Calculated properties

When In2AlN3 (space group Cmc21) is calculated with HSE, the computed smallest direct gap is 2.068 eV. When KCuSe (space group Cmcm, orthorhombic) is calculated with HSE, the computed smallest direct gap is 3.089 eV.